Within PBEsol (partly with r²SCAN force constants) + T-matrix, hydrogen at an interstitial site (Hᵢ) in zinc-blende boron nitride (charge +1) (remark: not checked against measurements; the defect's scattering is probably a little low; a charged defect's resonance can depend on the cell's size; from a small supercell, whose images affect the defect strongly; rough, as an atom is too loosely held to be harmonic) is found to have a lowest resonant phonon-scattering frequency, sharp or broad, from the scattering phase shifts of 6.8 THz.
In on C's site in 4H-SiC (P63mc) (4H polytype, hexagonal (h) C site, charge +1, 2 unpaired electrons) was studied in PBEsol (partly with r²SCAN force constants) + T-matrix (remark: not checked against measurements; the defect's scattering is probably a little low; a charged defect's resonance can depend on the cell's size; leaves out scattering by the defect's spin or reorientation; from a small supercell, whose images affect the defect strongly; sensitive to a small gap between the defect's levels), where its lowest resonant phonon-scattering frequency, sharp or broad, from the scattering phase shifts equals 2.8 THz.
Within PBEsol (partly with r²SCAN force constants) + T-matrix, a boron atom occupying an indium lattice site (BIn) in ZnInGaO₄ (indium gallium zinc oxide) (#160) (ordered model, charge +3, 1 unpaired electron, B relaxed off the site) (remark: not checked against measurements; the defect's scattering is probably a little low; a charged defect's resonance can depend on the cell's size; leaves out scattering by the defect's spin or reorientation; the real, disordered material conducts heat much less well) is found to have a lowest resonant phonon-scattering frequency, sharp or broad, from the scattering phase shifts of 2.0 THz.
Copper at an interstitial site (Cuᵢ) in GaP (gallium(III) phosphide) (charge +1) was studied in HSE06 (partly with r²SCAN force constants) + T-matrix (remark: not checked against measurements; the defect's scattering is probably a little low; a charged defect's resonance can depend on the cell's size), where its lowest resonant phonon-scattering frequency, sharp or broad, from the scattering phase shifts equals 2.1 THz.
V_Al in AlAs (aluminum arsenide) (charge -3) was studied in r²SCAN + T-matrix (remark: not checked against measurements; the defect's scattering is probably a little low; a charged defect's resonance can depend on the cell's size; the change in the bonds probably reaches beyond the atoms calculated; a lower structure may have been missed; this charge state may not be the stable one), where its lowest resonant phonon-scattering frequency, sharp or broad, from the scattering phase shifts equals 3.3 THz.
Nickel at an interstitial site (Niᵢ) in cubic boron arsenide (neutral) was studied in r²SCAN + T-matrix (remark: not checked against measurements; rough, as an atom is too loosely held to be harmonic), where its lowest resonant phonon-scattering frequency, sharp or broad, from the scattering phase shifts equals 1.6 THz.
V_Zn in ZnSe (zinc(II) selenide) (charge -2) was studied in PBEsol (partly with r²SCAN force constants) + T-matrix (remark: not checked against measurements; the defect's scattering is probably a little low; a charged defect's resonance can depend on the cell's size; a lower structure may have been missed; this charge state may not be the stable one), where its lowest resonant phonon-scattering frequency, sharp or broad, from the scattering phase shifts equals 2.9 THz.
A zirconium atom occupying a magnesium lattice site (ZrMg) in MgO (magnesia) (charge +1, 1 unpaired electron) was studied in PBEsol (partly with r²SCAN force constants) + T-matrix (remark: not checked against measurements; the defect's scattering is probably a little low; a charged defect's resonance can depend on the cell's size; leaves out scattering by the defect's spin or reorientation; sensitive to a small gap between the defect's levels), where its lowest resonant phonon-scattering frequency, sharp or broad, from the scattering phase shifts equals 5.1 THz.
A boron atom occupying a tin lattice site (BSn) in rutile stannic oxide (#136) (charge -1, B relaxed off the site, like an interstitial beside a vacancy) was studied in r²SCAN + T-matrix (remark: not checked against measurements; the defect's scattering is probably a little low; a charged defect's resonance can depend on the cell's size), where its lowest resonant phonon-scattering frequency, sharp or broad, from the scattering phase shifts equals 3.0 THz.
Within HSE06 (partly with r²SCAN force constants) + T-matrix, a magnesium atom occupying a gallium lattice site (MgGa) in monoclinic gallia (octahedral Ga site, charge -1) (remark: not checked against measurements; the defect's scattering is probably a little low; a charged defect's resonance can depend on the cell's size) is found to have a lowest resonant phonon-scattering frequency, sharp or broad, from the scattering phase shifts of 5.8 THz.
A boron atom occupying a nitrogen lattice site (BN) in AlN (aluminum nitride) (charge +4, B relaxed off the site, like an interstitial beside a vacancy) was studied in r²SCAN + T-matrix (remark: not checked against measurements; the defect's scattering is probably a little low; a charged defect's resonance can depend on the cell's size), where its lowest resonant phonon-scattering frequency, sharp or broad, from the scattering phase shifts equals 4.3 THz.
Interstitial Co in alpha-Al2O3 (R-3c) (charge +1, 2 unpaired electrons) was studied in PBEsol (partly with r²SCAN force constants) + T-matrix (remark: not checked against measurements; the defect's scattering is probably a little low; a charged defect's resonance can depend on the cell's size; leaves out scattering by the defect's spin or reorientation), where its lowest resonant phonon-scattering frequency, sharp or broad, from the scattering phase shifts equals 5.1 THz.
Within HSE06 (partly with r²SCAN force constants) + T-matrix, silicon at an interstitial site (Siᵢ) in cubic boron phosphide (neutral) (remark: not checked against measurements; from a small supercell, whose images affect the defect strongly) is found to have a lowest resonant phonon-scattering frequency, sharp or broad, from the scattering phase shifts of 4.9 THz.
A bismuth atom occupying a germanium lattice site (BiGe) in zinc-blende Ge₀.₅Si₀.₅ (ordered model, charge +1) was studied in PBEsol (partly with r²SCAN force constants) + T-matrix (remark: not checked against measurements; the real, disordered material conducts heat much less well), where its lowest resonant phonon-scattering frequency, sharp or broad, from the scattering phase shifts equals 1.8 THz.
A bismuth atom occupying a gallium lattice site (BiGa) in GaAs (gallium(III) arsenide) (neutral) was studied in HSE06 (partly with r²SCAN force constants) + T-matrix (remark: not checked against measurements; from a small supercell, whose images affect the defect strongly), where its lowest resonant phonon-scattering frequency, sharp or broad, from the scattering phase shifts equals 1.2 THz.
A hydrogen atom occupying a phosphorus lattice site (HP) in InP (indium(III) phosphide) (charge +2, H relaxed off the site) was studied in HSE06 (partly with r²SCAN force constants) + T-matrix (remark: not checked against measurements; the defect's scattering is probably a little low; a charged defect's resonance can depend on the cell's size), where its lowest resonant phonon-scattering frequency, sharp or broad, from the scattering phase shifts equals 1.3 THz.